DFT results

Task: estimate the r2SCAN meta-GGA result for C incorporated on the S sublattice neighboring H in an interstitial position in 2H-MoS2 [P6_3/mmc] (2H polytype, experimental lattice constants, charge state -1).
Answer: Mo Bader charge (mean of 3 atoms, 2.5 Å from defect centre) 1.30 e, S Bader charge (mean of 6 atoms, 3.1 Å from defect centre) -0.65 e, Bader effective charge of an individual S atom at a distance of 3.3 Å from the defect center -0.63 e, S Bader charge (mean of 3 atoms, 3.5 Å from defect centre) -0.64 e and Bader effective charge of an individual Mo atom at a distance of 4.0 Å from the defect center 1.25 e

Task: estimate the r2SCAN on r2SCAN+rVV10 geometries result for a surface Mo atom (bonded to O and 9 Mo, and to N of the adsorbate; 1.1 Å below the adsorbate-free surface's top heavy atom) beside adsorbed atomic N on Mo(110) with half a monolayer of O adsorbed at three-fold hollows in a (2×1) pattern (at a coverage of 0.89/nm²).
Answer: ground-state q_Bader(Mo) 0.75 e and atoms-in-molecules (AIM) charge on Mo with the core vacancy present and its charge counted 0.30 e

Q: What does r2SCAN+rVV10 give for one Mo atom on free-standing graphene with a divacancy whose 4 rim atoms are replaced by N (where it lands)?
A: The net Bader charge of Mo is 1.43 e, the Hirshfeld spin population of Mo, N↑ − N↓ is 3.06 μB, the spin moment of the whole cell (N↑ − N↓) is 3.93 μB and the shortest Mo-N distance is 2.04 angstrom.

Task: estimate the r2SCAN meta-GGA result for an Mo atom dissolved interstitially in amorphous Ti35Al15N50 (atom relaxed after insertion at the largest voids, unweighted mean over sites) (remark: a learned potential made the glass).
Answer: Mo Bader charge in the transition state for the lowest-barrier migration hop 0.50 e, Bader atomic volume of Mo at the saddle point of the lowest-barrier jump 17.9 Å^3, local moment on the Mo atom at the top of the lowest migration barrier 0.3 μB and shortest interatomic distance to Mo at the saddle point of the minimum-barrier jump 2.07 angstrom

Task: estimate the r2SCAN on r2SCAN+rVV10 geometries result for a Mo atom (bonded to 2 O and 2 Cl, and to N of the surface) of intact adsorbed MoO2Cl2 on uncovered, distorted (100) face of TaN in its cubic phase (at a coverage of 0.65/nm²) (remark: the thin slab distorts; the surface is metastable, as it has a lower form).
Answer: ground-state q_Bader(Mo) 1.47 e, atoms-in-molecules (AIM) charge on Mo with the core vacancy present and its charge counted 1.12 e and Bader electrons gained by the adsorbate upon core-hole creation (overestimates the charge transfer) 1.18

Q: What does r2SCAN meta-GGA give for substitutional Mo in Al [Fm-3m] (periodic simulation cell of 108 sites)?
A: The Mo Bader charge is -1.97 e, the minimum Mo-Al distance is 2.78 angstrom, the off-center displacement of Mo is 0.00 angstrom, the coordination number of Mo is 12, the defect relaxation volume is -3.6 Å^3 and the one-third of the trace of the elastic dipole tensor is -2.1 eV.

Q: What does r2SCAN+rVV10 give for one Mo atom on free-standing pristine monolayer 1T-ZrS2 (where it lands)?
A: The net Bader charge of Mo is 0.75 e, the Hirshfeld spin population of Mo, N↑ − N↓ is 0.00 μB, the spin moment of the whole cell (N↑ − N↓) is 0 μB, the shortest Mo-S distance is 2.31 angstrom and the shortest Mo-Zr distance is 2.95 angstrom.

Q: What does r2SCAN+rVV10 give for single Mo atom on defective monolayer h-BN (divacancy, free-standing) (at the site where it adsorbs)?
A: The net Bader charge of Mo is 1.14 e, the Hirshfeld spin population of Mo, N↑ − N↓ is 1.85 μB, the spin moment of the whole cell (N↑ − N↓) is 2 μB, the shortest Mo-N distance is 2.00 angstrom and the shortest Mo-B distance is 2.25 angstrom.

Q: What does r2SCAN meta-GGA give for an Mo atom dissolved interstitially in amorphous W39Si23N38 (atom relaxed after insertion at the largest voids, unweighted mean over sites) (remark: a learned potential made the glass)?
A: The Mo Bader charge at the local minimum is 0.96 e, the Mo Bader volume at the local minimum is 14.2 Å^3, the Mo magmom, relaxed site is 0.0 μB and the d_min(Mo–X) at rest, X = any neighbouring atom is 2.08 angstrom.

Task: estimate the r2SCAN meta-GGA result for Mo on Cu's site at the extrinsic stacking fault on (111) in Cu [Fm-3m].
Answer: QTAIM charge of Mo in the site adjacent to the fault plane 0.57 e, nearest-neighbor distance of Mo on the site nearest the fault plane 2.566 angstrom, Bader charge on Mo in the bulk-like region far from the fault 0.56 e, nearest-neighbor distance of Mo far from the fault 2.567 angstrom and relaxation volume Ω_rel in the bulk-like region distant from the fault 5.6 Å^3

Q: What does r2SCAN meta-GGA give for Mo incorporated on the Ta sublattice in TaC [Fm-3m]?
A: The Mo Bader charge is 1.37 e, the Mo site moment, m(Mo) is 0.0 μB, the defect relaxation volume is -1.2 Å^3 and the minimum Mo-C distance is 2.23 angstrom.

Task: estimate the r2SCAN on r2SCAN+rVV10 geometries result for a Mo atom (in ClMoO2; bonded to 2 O and Cl, and to 2 O of the surface) of the adsorbed product of the step O-H* + MoO2Cl2 → O-MoO2Cl* + HCl on hydroxylated hexagonal La2O3(0001) (10.0 OH/nm²) (at a coverage of 0.83/nm²) (remark: one of several forms of this termination; the surface is metastable, as it has a lower form; the product may have lower forms).
Answer: ground-state q_Bader(Mo) 2.60 e

Task: estimate the r2SCAN on r2SCAN+rVV10 geometries result for a Mo atom (in Cl3H2MoN; bonded to N and 3 Cl, and to O of the surface) of the adsorbed product of the step O-MoCl4* + NH3 → O-MoCl3(NH2)* + HCl (earlier: MoCl5 binds at O-H and loses Cl as HCl) on α-cristobalite SiO2(101) with 4.9 single silanols per nm² (coverage 0.61 per nm²) (remark: the product may have lower forms).
Answer: ground-state q_Bader(Mo) 2.22 e, atoms-in-molecules (AIM) charge on Mo with the core vacancy present and its charge counted 1.93 e, ground-state spin moment on the molybdenum atom 0.88 μB, Mo local magnetic moment (spin part, with core hole) 0.81 μB and Bader electrons gained by the adsorbate upon core-hole creation (overestimates the charge transfer) 0.33

Q: What does r2SCAN meta-GGA give for an Mo atom dissolved interstitially in amorphous Ta50Si20N30 (atom relaxed after insertion at the largest voids, unweighted mean over sites) (remark: a learned potential made the glass)?
A: The Mo Bader charge at the local minimum is 0.29 e, the Mo Bader volume at the local minimum is 15.3 Å^3, the Mo magmom, relaxed site is 0.0 μB and the d_min(Mo–X) at rest, X = any neighbouring atom is 2.13 angstrom.

Q: What does r2SCAN meta-GGA give for Mo in an interstitial position in ZrN [Fm-3m]?
A: The Mo Bader charge is 0.37 e, the Mo site moment, m(Mo) is 0.0 μB, the defect relaxation volume is 24.9 Å^3, the minimum Mo-N distance is 2.04 angstrom and the minimum Mo-Zr distance is 2.22 angstrom.

Q: What does r2SCAN on r2SCAN+rVV10 geometries give for a Mo atom (bonded to 6 F, and to 2 O of the surface) of intact adsorbed MoF6 on hydroxyl-covered monoclinic HfO2(-111) with OH densities of 2.3 nm⁻² (terminal) and 2.3 nm⁻² (bridging) (at a coverage of 0.76/nm²) (remark: partly dissociated, with a bond stretched by over 18%)?
A: The ground-state q_Bader(Mo) is 3.05 e.